Computed values

Q: What does MACE-MPA-0 (machine-learned potential) give for B1 Ga3 P4 (#160)?
A: The shear modulus (Hill average) is 41.64 GPa, the Young's modulus (Hill average) is 107.7 GPa, the elastic constant C11 is 142.2 GPa, the elastic constant C12 is 61.62 GPa, the elastic constant C13 is 49.70 GPa and the elastic constant C33 is 176.8 GPa.

Q: What does EAM (force field) give for MgTa2Ti (P4/mmm) (remark: without LO-TO splitting)?
A: The highest zone-center phonon is 272 cm-1.

Task: estimate the GW (G0W0@r²SCAN) result for Ag2 Hg1 O4 (#88).
Answer: calculated band gap 1.56 eV

Task: estimate the optB88-vdW result for copper(I) selenide (#224).
Answer: lowest optical phonon at the zone centre (negative if imaginary) -35.89 cm⁻¹

Q: What does GW (G0W0@r²SCAN) give for Ca1 Se2 Zr1 (#194)?
A: The calculated band gap is 0.42 eV.

Q: What does PBEsol give for Al2 Co3 Mo1 (#123)?
A: The density of states within about 0.4 eV of the Fermi level is 0.572 states/eV per atom and the highest zone-centre vibration of the computed cell is 424.7 cm⁻¹.

Task: estimate the HSE06 result for Hf3 Ni1 (#123).
Answer: elastic Debye temperature 244.4 K

Task: estimate the LDA result for ordered Mg0.5Zn0.5O (#115) (-1.5% biaxial strain in the (001) plane).
Answer: energy relative to the unstrained cell 1.531 meV/atom and mean in-plane stress, positive in tension -1.440 GPa

Task: estimate the PBEsol result for Mn4AlC (I422).
Answer: calculated band gap 0.00 eV

Q: What does r²SCAN give for CaCdAsH (P63mc)?
A: The static dielectric constant is 15.7.

Task: estimate the PET-OMat-S (machine-learned potential) result for ordered In0.75Ga0.25As0.75Sb0.25 (#6) (+1.5% uniaxial strain along [001], other dimensions held).
Answer: lowest optical phonon at the zone centre (negative if imaginary) 33.70 cm⁻¹

Q: What does r²SCAN give for phi-AgIn2 (I4/mcm) (-4.5% biaxial strain in the (110) plane)?
A: The density of states within about 0.2 eV of the Fermi level is 0.352 states/eV per atom and the mean in-plane stress, positive in tension is -4.179 GPa.